DFT results

According to DFT-LDA, ZnMgLi2As2 (P-4m2) has an excess enthalpy over a mechanical mixture of F-43m LiZnAs and F-43m LiMgAs of 18.10 meV per atom.